Calculated properties

[DFT-PBEsol] BAlSb2 [Cm]: ⟨d⟩ from the B site to its 10 NNs = 2.995 Å